DFT results

r2SCAN predicts that Na2Mo3Te3O16 in C2 has a powder SHG coefficient of 6.34 pm/V, a maximum SHG coefficient d for parallel pump and harmonic polarizations of 9.79 pm/V and a Miller's ratio of 0.195 pm/V.